First-principles data

When WMoSe2S2 in P-6m2 (4 + 4 superlattice) is calculated with PBE+D3(BJ), the stiffness matrix element C44 is 21.91 GPa and the Poisson's ratio (Voigt–Reuss–Hill average) is 0.203.